Calculations on Ge$_2$SnSiO$_8$ in P1, #1 (superlattice, 1/1 stacking) with PBE (remark: doubtful: it includes the strain energy of another functional's geometry) yield an E$_f$ of -1.77 eV per atom. Calculations on PtPdTe$_2$Se$_2$ in P2, #3 (superlattice, 2/2 stacking) with AM05 yield an E$_f$ of -0.26 eV per atom. Calculations on a 2D sheet of GaS (gallium(II) sulfide) with r2SCAN+D3(BJ) yield an E$_f$ of -0.78 eV per atom. With PET-OMat-S (machine-learned potential), we obtain for EuIn2Si2 in P4mm an E$_f$ of 0.01 eV per atom. Calculations on Cu2TaNbO6 in R-3 (1 + 1 superlattice) with LDA yield an E$_f$ of -2.31 eV per atom. With r2SCAN, we obtain for a 2D sheet of PbSe (lead selenide) (remark: doubtful: it includes the strain energy of another functional's geometry) an E$_f$ of -0.42 eV per atom. Calculations on YAgMg in P63/mmc with vdW-DF-cx (remark: doubtful: it includes the strain energy of another functional's geometry) yield an E$_f$ of -0.21 eV per atom. Calculations on Zn4TeSeS2 in Pm (2 + 2 superlattice) with r2SCAN yield an E$_f$ of -0.79 eV per atom. With PET-OMat-S (machine-learned potential), we obtain for ordered NbMo$_{1.5}$W$_{1.5}$ in R$\bar{3}$m, #166 (superlattice, 2/2 stacking) an E$_f$ of -0.06 eV per atom. With PBEsol+D3(BJ), we obtain for α-cesium lead bromide (remark: doubtful: it includes the strain energy of another functional's geometry) an E$_f$ of -1.49 eV per atom. Calculations on SrGe2 in P6/mmm with PBE (remark: doubtful: it includes the strain energy of another functional's geometry) yield an E$_f$ of -0.45 eV per atom. Calculations on the Mn-Fe-Co compound MnFe$_2$Co in Pmmm, #47 with vdW-DF-cx yield an E$_f$ of 0.05 eV per atom. With PBE, we obtain for the Ti-Nb-Ru-Al compound TiNbRu$_2$Al$_4$ in P$\bar{4}$m2, #115 an E$_f$ of -0.44 eV per atom. Calculations on Hg4TeSSe2 in P3m1 (2 + 2 superlattice) with PET-OMAD-S (machine-learned potential) yield an E$_f$ of -0.16 eV per atom. With PBEsol, we obtain for HfSi2C3 in P63mc an E$_f$ of -0.08 eV per atom. Calculations on the Ir-Cu-Ni compound Ir$_2$Cu$_3$Ni$_3$ in P2/m, #10 (superlattice, 1/1 stacking) with LDA (remark: doubtful: it includes the strain energy of another functional's geometry) yield an E$_f$ of 0.14 eV per atom.